formula  space group  system  method  remark  result
wurtzite gallium(III) nitride  -  $\mathrm{B_{Ga}}$-$\mathrm{As_{N}}$ associate, minimum-energy configuration at every charge state  DFT-r2SCAN  not checked against measurements  defect relaxation volume in charge state +2 at E$_{F}$ = E$_{VBM}$ 8.4 Å³; Ω$_{rel}$ for q = +2 with E$_{F}$ at the conduction-band minimum 19.8 Å³; change in formation energy per unit tensile biaxial strain in the (001) plane for charge state +2 with the Fermi level at the valence band maximum -177 meV/%; rate of change of the formation energy with uniaxial-stress tensile strain along [100], q = +2, Fermi energy at the valence band edge, lowest value over orientations -143 meV/%; maximum strain derivative of the defect formation energy over orientations, uniaxial tension along [100], charge state +2, Fermi level at the VBM 12 meV/%
CoSi2  Fm-3m  Cr on Co's site  DFT-r2SCAN  it's magnetic in only some functionals  relaxation volume V$_{rel}$ calculated with a supercell of 192 lattice sites 7.5 Å³; d$_{min}$(defect–Si) 2.40 Å; Bader charge of the Cr defect atom 0.18 e; local magnetic moment of the Cr defect atom, positive when parallel to the cell's total moment 1.89 Bohr magnetons
alpha-aluminium oxide  R-3c  $\mathrm{V_{Al}}$-$\mathrm{Hf_{Al}}$ associate, at the global minimum of its migration energy profile  DFT-r2SCAN  not checked against measurements  defect relaxation volume in charge state -2 at E$_{F}$ = E$_{VBM}$ 13.7 Å³; Ω$_{rel}$ for q = -2 with E$_{F}$ at the conduction-band minimum -2.2 Å³
cuprite (dicopper oxide)  -  $\mathrm{Na_{i}}$, at the global minimum of its migration energy profile  DFT-PBEsol  not checked against measurements  defect relaxation volume in charge state +1 at E$_{F}$ = E$_{VBM}$ -1.1 Å³; Ω$_{rel}$ for q = +1 with E$_{F}$ at the conduction-band minimum 1.9 Å³
beta-silicon nitride  -  $\mathrm{As_{Si}}$, minimum-energy configuration at every charge state  DD-r2SCAN  not checked against measurements  defect relaxation volume in charge state -1 at E$_{F}$ = E$_{VBM}$ 4.9 Å³; Ω$_{rel}$ for q = -1 with E$_{F}$ at the conduction-band minimum 2.7 Å³; change in formation energy per unit tensile biaxial strain in the (001) plane for charge state -1 with the Fermi level at the valence band maximum -240 meV/%; rate of change of the formation energy with uniaxial-stress tensile strain along [100], q = -1, Fermi energy at the valence band edge, lowest value over orientations -156 meV/%; maximum strain derivative of the defect formation energy over orientations, uniaxial tension along [100], charge state -1, Fermi level at the VBM 19 meV/%
bixbyite indium sesquioxide  Ia-3  $\mathrm{Sc_{In}}$, minimum-energy configuration at every charge state  HSEsol  not checked against measurements  relaxation volume of the defect with charge 0 -2.6 Å³; min. slope of formation energy vs. (001) biaxial tensile strain across orientational variants of the defect, charge 0 25 meV/%; upper bound over defect orientations of the formation energy change per unit tensile biaxial strain in the (001) plane, defect charge 0 32 meV/%; dE_f/dε for uniaxial stress ∥ [110] (ε > 0 in tension, q = 0, min. over orientations) 9 meV/%; dE_f/dε for uniaxial stress ∥ [110] (ε > 0 in tension, q = 0, max. over orientations) 12 meV/%
IGZO  P2/m  $\mathrm{F_{i}}$-$\mathrm{Hf_{In}}$ associate, ordered cation sublattice, most stable configuration taken separately for each charge state  DFT-r2SCAN  not checked against measurements  relaxation volume of the defect with charge 0 2.4 Å³; slope of the defect formation energy versus biaxial strain in the (001) plane (tensile positive) for charge state 0 -103 meV/%; dE_f/dε (uniaxial stress ∥ [100], tensile ε > 0, q = 0) -38 meV/%
4H-silicon carbide  -  $\mathrm{P_{Si}}$-$\mathrm{N_{C}}$ associate, minimum-energy configuration at every charge state  DFT-HSE06  the pair may not be bound; not checked against measurements  defect relaxation volume in charge state +2 at E$_{F}$ = E$_{VBM}$ -4.8 Å³; Ω$_{rel}$ for q = +2 with E$_{F}$ at the conduction-band minimum -4.1 Å³; change in formation energy per unit tensile biaxial strain in the (001) plane for charge state +2 with the Fermi level at the valence band maximum 52 meV/%; rate of change of the formation energy with uniaxial-stress tensile strain along [100], q = +2, Fermi energy at the valence band edge, lowest value over orientations 19 meV/%; maximum strain derivative of the defect formation energy over orientations, uniaxial tension along [100], charge state +2, Fermi level at the VBM 21 meV/%
MnP-type NiSi  Pnma  Ge on Si's site next to a vacancy of Si, in the lowest form on its migration path  DFT-r2SCAN  a rival form or path lies close; not checked against measurements  relaxation volume -1.5 Å³
AlCu  C2/m  $\mathrm{Ru_{Al}}$, Al 4i site having Cu as its 1NN at 2.43 Å, cell setting with β = 125°  DFT-r2SCAN  -  relaxation volume V$_{rel}$ calculated with a supercell of 240 lattice sites -1.2 Å³; d$_{min}$(defect–Cu) 2.58 Å; Bader charge of the Ru defect atom -1.48 e
sinoite (disilicon dinitride oxide)  -  $\mathrm{V_{Si}}$-$\mathrm{F_{O}}$ associate, minimum-energy configuration at every charge state  DFT-HSE06  not checked against measurements  defect relaxation volume in charge state -1 at E$_{F}$ = E$_{VBM}$ 4.9 Å³; Ω$_{rel}$ for q = -1 with E$_{F}$ at the conduction-band minimum -4.4 Å³
W  Im-3m  vacancy of W  RPBE  the same calculation in PBEsol missed its lab check  relaxation volume -5.8 Å³; rate of change of formation energy with (110) in-plane biaxial tensile strain 125 meV/%; strain derivative of the defect formation energy under uniaxial tension along [100] 48 meV/%
face-centered cubic iridium  -  $\mathrm{Be_{Ir}}$  RPBE  the same calculation in PBEsol missed its lab check  relaxation volume -3.9 Å³; rate of change of formation energy with (111) in-plane biaxial tensile strain 121 meV/%; strain derivative of the defect formation energy under uniaxial tension along [100] 36 meV/%
m-hafnium dioxide  -  $\mathrm{Sr_{Hf}}$, minimum-energy configuration at every charge state  DD-r2SCAN  not checked against measurements  defect relaxation volume in charge state -2 at E$_{F}$ = E$_{VBM}$ 15.1 Å³; Ω$_{rel}$ for q = -2 with E$_{F}$ at the conduction-band minimum 12.6 Å³; change in formation energy per unit tensile biaxial strain in the (001) plane for charge state -2 with the Fermi level at the valence band maximum -324 meV/%; dE^f/dε under [100] uniaxial tension, charge state -2, E$_{F}$ = E$_{V}$ -166 meV/%
diamond cubic silicon  -  $\mathrm{Os_{i}}$, minimum-energy configuration at every charge state  DFT-HSE06  -  defect relaxation volume in charge state +2 at E$_{F}$ = E$_{VBM}$ 2.3 Å³; Ω$_{rel}$ for q = +2 with E$_{F}$ at the conduction-band minimum -3.4 Å³; change in formation energy per unit tensile biaxial strain in the (001) plane for charge state +2 with the Fermi level at the valence band maximum -18 meV/%; dE^f/dε under [110] uniaxial tension, charge state +2, E$_{F}$ = E$_{V}$ -8 meV/%
hafnon (hafnium orthosilicate)  -  $\mathrm{C_{i}}$, at the global minimum of its migration energy profile  DFT-r2SCAN  a rival form or path lies close; not checked against measurements  defect relaxation volume in charge state -2 at E$_{F}$ = E$_{VBM}$ 10.7 Å³; Ω$_{rel}$ for q = -2 with E$_{F}$ at the conduction-band minimum 2.7 Å³